First-principles data

We ran DFT-r2SCAN on HgO2 (Pa-3) (at 15 GPa) and found that its lattice constant a is 5.292 Å, its density is 10.42 g/cm³, its mean distance to the nearest neighbour is 1.737 Å and its change in volume is -10.33 %.